Computed values

* La3TlC (#221), r2SCAN lattice parameters and atomic positions: r2SCAN+SOC product ρλ of resistivity and mean free path (constant mean free path) 36.4 ×10⁻¹⁶ Ω m²